Simulation summary

r2SCAN run on YNiB2 (space group Amm2), at p = 4 GPa finished: longest Y–X distance (X = first-shell neighbor) = 3.109 Å, (V − V_0)/V_0 = -2.845 %